DFT (PBEsol) run on ordered Ga0.75Al0.25As0.75Sb0.25 in R3m, selenium atom occupying an arsenic lattice site (Se_{As}) (site 2 of 3), substitution level 1/12 (remark: doubtful) finished: ΔE_sub = 0.1 eV
DFT (PBEsol) run on A15 Nb3Si in Pm-3n, Mg substituting for Nb, 1 in 24 finished: ΔE_sub = 1.0 eV